Compound & Symmetry & System & Theory & Calculated largest E$_g$ near the Fermi energy [eV] & Calculated energy of the lowest unoccupied state relative to the highest occupied state [eV] \\
\hline
Sc2Ge2Te5 & P-3m1 & Ca substituting for Sc, 1 in 8 & DFT-PBE & 0.680 & 0.000 \\